{"formula": "RhLa3Se2", "sg": "I4/mmm, no. 139", "xc": "PET-OMat-S (machine-learned potential)", "shear modulus (Hill average) [GPa]": 28.39, "Young's modulus (Hill average) [GPa]": 74.16, "elastic constant C11 [GPa]": 86.75, "elastic constant C12 [GPa]": 56.17, "elastic constant C13 [GPa]": 36.93, "elastic constant C33 [GPa]": 145.4}